{"compound": "FeGeOS", "space_group": "P4/nmm", "method": "DFT (LDA)", "total magnetic moment per atom [μB per atom]": 0.86}
{"compound": "RbMnCl3", "space_group": "P4/mbm", "system": "spins parallel", "method": "DFT (LDA)", "total magnetic moment per atom [μB per atom]": 1.00}
{"compound": "TiNbMo2O6", "space_group": "R3", "system": "under an applied pressure of 2.5 GPa", "method": "DFT (r2SCAN)", "total magnetic moment per atom [μB per atom]": 0.30}
{"compound": "Ir5CoAl4", "space_group": "P4/mmm", "method": "DFT (LDA)", "total magnetic moment per atom [μB per atom]": 0.27}
{"compound": "Mo2IrO6", "space_group": "P-3m1", "method": "SCAN", "remark": "not the ground state", "total magnetic moment per atom [μB per atom]": 0.44}
{"compound": "RuCo8", "space_group": "I4/mmm", "system": "at the lattice parameters of RuIr8", "method": "DFT (r2SCAN)", "total magnetic moment per atom [μB per atom]": 1.95}
{"compound": "CrFBr2", "space_group": "Immm", "method": "hybrid DFT (HSE06)", "total magnetic moment per atom [μB per atom]": 0.75}
{"compound": "Sn2NiF6", "space_group": "P-3", "system": "spins antiparallel between neighbouring (10-10) planes", "method": "r²SCAN+rVV10", "total magnetic moment per atom [μB per atom]": 0.00}
{"compound": "L12 Fe3Ga", "system": "under uniaxial strain of +0.75% in the [111] direction", "method": "hybrid DFT (HSE06)", "total magnetic moment per atom [μB per atom]": 1.97}
{"compound": "HfMn3Li8", "space_group": "P3m1", "system": "at the lattice parameters of HfMn3Zn8", "method": "DFT (r2SCAN)", "total magnetic moment per atom [μB per atom]": 0.96}
{"compound": "LaMnSbO6", "space_group": "P312", "system": "at 6 GPa", "method": "PBEsol+SOC", "total magnetic moment per atom [μB per atom]": 0.33}
{"compound": "Mn2NbTe4", "space_group": "C2/m", "method": "DFT (PBEsol)", "total magnetic moment per atom [μB per atom]": 0.96}
{"compound": "Ni4Cu5Ru3", "space_group": "P3m1", "method": "hybrid DFT (HSE06)", "total magnetic moment per atom [μB per atom]": 0.66}
{"compound": "BaReF6", "space_group": "R-3m", "method": "PBEsol+SOC", "total magnetic moment per atom [μB per atom]": 0.36}
{"compound": "FeGe2F6", "space_group": "P-1", "system": "ε_biax = -3% in the (001) plane", "method": "LDA+U", "total magnetic moment per atom [μB per atom]": 0.44}
{"compound": "RuInO4", "space_group": "P21/c", "system": "ε_biax = +3% in the (001) plane", "method": "DFT (PBEsol)", "total magnetic moment per atom [μB per atom]": 0.18}
{"compound": "Ce2CuAgO2S2", "space_group": "P21/m", "method": "DFT (PBEsol)", "total magnetic moment per atom [μB per atom]": 0.19}
{"compound": "Sr3FeRuO8", "space_group": "R3m", "method": "DFT (PBEsol)", "total magnetic moment per atom [μB per atom]": 0.06}
{"compound": "MgMnSe2", "space_group": "P-4m2", "system": "under an applied pressure of 6 GPa", "method": "DFT (LDA)", "total magnetic moment per atom [μB per atom]": 1.25}
{"compound": "Mn3Ir13", "space_group": "Amm2", "method": "DFT (LDA)", "remark": "not the ground state", "total magnetic moment per atom [μB per atom]": 0.38}
{"compound": "Ir3Fe3Pd", "space_group": "Cmcm", "system": "under an applied pressure of 9 GPa", "method": "DFT (r2SCAN)", "total magnetic moment per atom [μB per atom]": 0.00}
{"compound": "LaNd2SnO", "space_group": "P4/mmm", "system": "ε_biax = -2% in the (001) plane", "method": "PBEsol+SOC", "remark": "doubtful: the cells may be in different spin or electronic states, so their differences needn't come from the stated change", "total magnetic moment per atom [μB per atom]": 1.54}
{"compound": "CrPt4", "space_group": "P-1", "method": "MGGAC", "total magnetic moment per atom [μB per atom]": 0.00}
{"compound": "Cr8Co", "space_group": "I4/mmm", "method": "MS0", "total magnetic moment per atom [μB per atom]": 0.25}